## surface reaction Ni(cyclo[CCHCHCHCH])(ads) → Ni(ads) + cyclo[CCHCHCHCH](ads) on NiSi<sub>2</sub>(111) (Si termination)
RPBE//rev-vdW-DF2 results
remark: this method puts whole depositions too far uphill
reaction energy relative to isolated adsorbed species, without coadsorbate interactions: 0.32 eV

## a-InGaZnO<sub>4</sub> model prepared by cooling at 270 K/ps, Zn atom (bonded to 4 O at 1.91 to 2.03 Å), non-defective cell, melt-quench realization 7
HSE06 on r2SCAN geometries results
remark: such values missed their lab check; a learned potential made the glass
⁶⁷Zn NQCC (C_Q): 18.4 MHz

## the reaction CCCC* → 2 C2* on Si-terminated IrSi(011) (axes b < a < c)
harmonic transition-state theory on rev-vdW-DF2 results
remark: this method missed its lab check on barriers
log10(k<sub>1</sub>/s⁻¹), forward step, T = 200 °C: -3.2
log10(k<sub>1</sub>/s⁻¹), forward step, T = 300 °C: -0.5
log10(k<sub>1</sub>/s⁻¹), forward step, T = 400 °C: 1.4
lg(k<sub>rev</sub>/s⁻¹) at 300 °C, site-normalised, unit coverages: 3.7

## Si(110) surface with Cl termination, reaction GeH2(g) + Cl* → GeH2Cl* (insertion in a surface bond) at a surface Si atom, surface cell area 1.25 nm²
r2SCAN+rVV10 results
remark: includes the strain of a crowded layer
zero-point energy correction to the activation energy from the adsorbed state: 0.05 eV
ZPE correction to the transition state energy, referenced to the separated reactants: 0.12 eV
zero-point energy correction to the adsorption energy before reaction: 0.07 eV
ZPE contribution to the overall reaction energy, from the separated reactants to the product: 0.16 eV

## cubic diamond (C), tungsten interstitial, at the chemical-potential limit giving the lowest formation energy, Δμ(W) = -0.46 eV (elemental reference)
r2SCAN with HSE06 band edges results
remark: a lower state may be missing; not converged with the cell's size; not checked against measurements
defect formation energy ΔH<sub>D</sub>,q (q = +1, E<sub>F</sub> = E<sub>V</sub>): 20.01 eV
defect formation energy ΔH<sub>D</sub>,q (q = 0, E<sub>F</sub> = E<sub>V</sub>): 21.06 eV
defect formation energy ΔH<sub>D</sub>,q (q = -1, E<sub>F</sub> = E<sub>V</sub>): 25.87 eV
defect formation energy ΔH<sub>D</sub>,q (q = -2, E<sub>F</sub> = E<sub>V</sub>): 31.32 eV
formation energy with the Fermi level at midgap: 21.06 eV

## monoclinic HfO2 in P21/c, interstitial Ti, in its lowest form at each charge
DD-r2SCAN results
remark: the spin is unsure; not checked against measurements
defect relaxation volume in charge state +2 at E<sub>F</sub> = E<sub>VBM</sub>: 5.9 Å3
defect relaxation volume in charge state +2 at E<sub>F</sub> = E<sub>CBM</sub>: 8.4 Å3
linear strain dependence of the formation energy under in-plane biaxial tension on (001), defect charge +2, Fermi level pinned at the valence band edge: -114 meV/%
strain derivative of the defect formation energy under uniaxial tension along [100], charge state +2, Fermi level at the VBM: 59 meV/%

## 4H-SiC(0001) with 1 ML of OH atop the surface Si atoms, band of the antisymmetric Si-O stretch of O bonded to two Si (one mode per cell) at the reacting site after the step O-H* + SiMe3(NMe2) → O-SiMe3* + HNMe2, 1.0 nm² supercell
GGA-PBEsol results
remark: an idealized termination; the product may have lower forms
d<sub>avg</sub> of the bonds involved in the stretching mode: 1.661 Å

## wurtzite Al0.75Sc0.25N with Ga on 8.33% of the cation sites, (0001) film at -3% biaxial strain, one quasi-random Al32Sc12Ga4N48 cell, single domain
r²SCAN results
remark: the same calculation in r2SCAN+rVV10 missed its lab check
piezoelectric charge constant d<sub>33</sub>,f of a clamped film, perpendicular to the film plane: 3.66 pm/V

## isolated neutral P–Hg atom pair, lowest state found, impact parameter b = 0, vs. E<sub>cm</sub>
scalar-relativistic r2SCAN results
remark: not checked against measurements
internuclear separation at closest approach for E = 1 eV: 2.048 Å
internuclear separation at closest approach for E = 3 eV: 1.843 Å
internuclear separation at closest approach for E = 10 eV: 1.595 Å
internuclear separation at closest approach for E = 30 eV: 1.346 Å
internuclear separation at closest approach for E = 100 eV: 1.070 Å
internuclear separation at closest approach for E = 300 eV: 0.836 Å

## the gas-phase dissociative electron attachment e⁻ + AsHCl2 → AsCl2⁻ + H
PBE0-D3(BJ)//ωB97X-D3(BJ) results
remark: not checked against measurements; a ground state's spin is unsure
thermodynamic threshold energy at 0 K: 0.99 eV

## gas-phase dissociation Mo(PhEt)⁻ → Mo⁻ + PhEt, PhEt: ethylbenzene
ωB97M-V//ωB97X-D3(BJ) results
remark: not checked against measurements
energy change on dissociation at 0 K: 0.99 eV

## amorphous InGaZnO_x (In/Ga/Zn molar ratio 3/1/1), Zn atom (bonded to 5 O at 1.94 to 2.32 Å), non-defective cell, melt-quench realization 3
HSE06 on r2SCAN geometries results
remark: such values missed their lab check; a learned potential made the glass
⁶⁷Zn NQCC (C_Q): -11.2 MHz